Computed values

According to rev-vdW-DF2, the reaction 1/2 [Cu(Me-amd)]2(g) + Al(CH3)3(g) → Cu(s) + Al(Me-amd)(CH3)2(g) + CH3(g) (Me-amd: N,N'-dimethylacetamidinate) (remark: this method missed its lab check, putting depositions too far uphill) has an electronic energy of reaction of -0.20 eV, a Gibbs free energy change at 200 °C for gaseous reactants and products each at 1 bar of -0.65 eV, a Gibbs free energy change at 300 °C for gaseous reactants and products each at 1 bar of -0.73 eV and a Gibbs free energy change at 400 °C for gaseous reactants and products each at 1 bar of -0.80 eV.
According to detailed balance with unit sticking on rev-vdW-DF2, Zr(CH3)2Cp2 adsorbed on Al-terminated D023-ZrAl3(110) (remark: this method missed its lab check on binding energies) has a log10 k_des (s⁻¹) at 200 °C of 11.0, a log10 k_des (s⁻¹) at 300 °C of 12.2 and a log10 k_des (s⁻¹) at 400 °C of 13.0.
According to hybrid DFT (HSE06), silicon substituting for hafnium next to an oxygen vacancy defect (Si_Hf–Vac_O) in HZO in Pc, no. 7 (polar orthorhombic phase, Hf and Zr in alternate (001) planes, charge -1, spin 1/2, on the O site with 2 Hf and 1 Zr at a mean 2.11 Å, about C1 symmetry, nucleus: O with 2 Zr at 2.05 to 2.13 Å and 1 Hf at 2.09 Å, 3.04 Å from the atom with the most spin) has a smallest-magnitude principal value of the ¹⁷O hyperfine tensor of -8.20 MHz, a ¹⁷O HFC principal value Aii (second largest in magnitude) of -8.30 MHz, a ¹⁷O HFC principal value Aii (greatest in magnitude) of -11.8 MHz and a core-polarisation term of the isotropic ¹⁷O HFCC of 0.60 MHz.
According to hybrid DFT (HSE06), fluorine substituting for oxygen next to antisite nitrogen on the oxygen sublattice (F_O–N_O) in disilicon dinitride oxide in Cmc21, no. 36 (charge +1, spin 1/2, about Cs symmetry, nucleus: N with 3 Si at 1.68 to 1.74 Å, 2.64 Å from the atom with the most spin, mean of 2 alike) has a Np↑ − Np↓ in the atom's PAW sphere of 0.032 electrons.
At the rev-vdW-DF2 level, a cluster of 4 palladium atoms on a silanized, (101)-oriented α-cristobalite SiO2 substrate with 2.4 trimethylsilyloxy and 2.4 OH groups per square nanometre (most stable configuration found, no reaction with the surface) (remark: the same calculation in r2SCAN+rVV10 missed its lab check; may include a change of the surface itself; an atom lies within the surface; rests on an intact structure that is metastable against reacting with the surface) shows a cluster binding energy per atom vs. separated adatoms on the surface (positive = bound) of 0.56 eV, a detachment energy of one atom to an isolated adatom of 1.28 eV and a ΔE of fission into supported clusters of size 2 and 2 of 1.63 eV.
At the DD-r2SCAN level, aluminum substituting for silicon next to vanadium substituting for silicon in 4H-silicon carbide (minimum-energy configuration at every charge state) (remark: the pair may not be bound; not checked against measurements) shows a relaxation volume ΔV_rel of the -2 charge state, Fermi energy at the valence band edge of 10.4 Å^3, a V_rel (q = -2, EF = CBM) of 9.4 Å^3, a formation energy shift per percent of tensile biaxial (001) strain, q = -2, at EF = EV of -254 meV/%, a rate of change of the formation energy with uniaxial-stress tensile strain along [100], q = -2, Fermi energy at the valence band edge, lowest value over orientations of -102 meV/% and a max. dE_f/dε over orientations (uniaxial stress ∥ [100], tensile ε > 0, q = -2, EF = E_VBM) of -99 meV/%.
According to hybrid DFT (HSE06), niobium substituting for gallium (Nb_Ga) in beta-gallium oxide in C2/m, no. 12 (charge +1, spin 1/2, on the Ga site with 6 O at a mean 2.00 Å, about Cs symmetry, nucleus: O with 2 Ga at 1.85 to 1.97 Å and 1 Nb at 2.00 Å, 2.0 Å from the atom with the most spin, mean of 2 alike) has a Fermi contact hyperfine coupling a_iso of ¹⁷O of 4.42 MHz, an anisotropic part b of the ¹⁷O hyperfine interaction (A∥ = a_iso + 2b) of -4.65 MHz, an electric quadrupole interaction constant eQV_zz/h of O-17 of -3.10 MHz, an electric field gradient asymmetry parameter of 0.87, a ∫(ρ↑ − ρ↓) dV over the atom's Voronoi cell of 0.042 electrons and an atomic s spin population ρs (PAW sphere) of -0.001 electrons.
According to DFT (r2SCAN), the (0001) surface of BeO in P63mc (wurtzite structure, 21.9 Å slab, relaxed in the 1×1 cell, cut between atomic planes 1.65 Å apart, with Be outermost on one side and O on the other, on the side cut with Be outermost, for the outermost Be atom) (remark: may depend on the slab's thickness) has an atomic displacement along the outward surface normal from the bulk-truncated position of 0.01 angstrom, an in-plane displacement from the bulk position of 0.00 angstrom, a partial charge from Bader analysis of 1.61 e, a closest Be-O contact of 1.626 angstrom and an atomic magnetic moment of 0.00 μB.